Within RPBE, the Co<sub>Ta</sub> defect in WC-type tantalum(III) nitride (remark: not checked against measurements) is found to have a relaxation volume of -2.6 Å³, a local moment on the solute of 0.0 μB, a change in the total moment from the defect of 0.0 μB, a slope of the formation energy with tensile biaxial strain in the (001) plane of 52 meV/% and a slope of the formation energy with tensile strain under uniaxial stress along [100] of 19 meV/%. A C atom (in C12H29HfN3; bonded to H, N and C) of the adsorbed product of the step O-Hf(NEt2)3* + H → O-Hf(NEt2)2(NEtCHMe)* + H2 (earlier: Hf(NEt2)4 binds at O-H and loses NEt2 as HNEt2) on α-cristobalite SiO<sub>2</sub>(101) with 4.9 Q³ silanols/nm² (coverage 0.61 per nm²) was studied in r2SCAN ΔSCF on r2SCAN+rVV10 geometries (remark: not checked against measurements; the product may have lower forms; about the mean of a spin-split line), where its core-level C 1s binding-energy shift (relative to C bonded to 2 H, N and C in gaseous Hf(NEt2)4) equals -0.69 eV, its initial-state part of the C 1s shift (relative to C bonded to 2 H, N and C in gaseous Hf(NEt2)4) equals 0.56 eV and its final-state (screening) part of the C 1s shift (relative to C bonded to 2 H, N and C in gaseous Hf(NEt2)4) equals -1.25 eV. Within r2SCAN-D4//ωB97X-D3(BJ), the gas-phase dissociative ionization e⁻ + HfF4(OMe2) → HfF4⁺ + Me2O + 2 e⁻ (remark: not checked against measurements) is found to have a thermochemical threshold energy at 0 K of 14.61 eV. Within B2GP-PLYP-D3(BJ)//ωB97X-D3(BJ), the gas-phase dissociation BMeI → BMe + I (remark: not checked against measurements) is found to have a bond dissociation energy at 0 K of 2.53 eV. Within ωB97M-V/SMD//B3LYP-D4, the aqueous cleavage of the Si-O bond of Si(CH3)3-OH (a cluster model of a low-k organosilicate) by H3PO4 (3 further explicit waters, etchant at 1 mol/L, direct path with no adduct) (remark: this method missed its lab check; a structure keeps a stray imaginary mode) is found to have a gas-phase electronic part of the Gibbs energy barrier at 25 °C of 61.7 kJ/mol, a continuum solvation part of the Gibbs energy barrier at 25 °C of -27.9 kJ/mol, a zero-point part of the Gibbs energy barrier at 25 °C of 6.1 kJ/mol, a thermal enthalpy part of the Gibbs energy barrier at 25 °C of 4.9 kJ/mol and an entropic (-TΔS) part of the Gibbs energy barrier at 25 °C of 41.4 kJ/mol. Within scalar-relativistic ωB97M-V, a pair of neutral Al and Fe atoms in vacuum (lowest electronic state found, relative to the separate atoms) (remark: not checked against measurements) is found to have an interaction energy (0.15 Å apart) of 11429.7 eV, an interaction energy (0.2 Å apart) of 6530.5 eV, an interaction energy (0.25 Å apart) of 4158.6 eV, an interaction energy (0.3 Å apart) of 2763.1 eV, an interaction energy (0.35 Å apart) of 1860.5 eV and an interaction energy (0.4 Å apart) of 1292.8 eV. Within DFT-HSE06, Cu on Al's site in alpha-Al2O3 (R-3c) (charge 0, spin 1, about C3 symmetry, nucleus: Al with 6 O at 1.86 to 1.97 Å, 2.79 Å from the atom with the most spin, mean of 3 alike) (remark: the isotropic part lacks core polarization) is found to have an isotropic ²⁷Al hyperfine coupling a of -4.04 MHz and an axial ²⁷Al hyperfine coupling b (A∥ = a + 2b) of 0.61 MHz. An O atom (neighbours In at 2.06 Å (which has 5 O), In at 2.14 Å (5 O), In at 2.19 Å (6 O); 3.16 Å from the defect) at an O vacancy (charge 0; the missing O was bonded to 3 In and 1 Zn; nearest metals In at 2.0 Å, In at 2.4 Å, Zn at 2.6 Å, In at 2.8 Å and Zn at 3.4 Å) in amorphous In-Zn-O with In:Zn = 1:1 was studied in r2SCAN with half a core hole (remark: such values missed their lab check; a learned potential made the glass), where its shift of the onset of the O K-edge absorption (relative to the same atom without the defect) equals -0.72 eV and its shift of the centroid of the O K-edge absorption (relative to the same atom without the defect) equals 0.29 eV.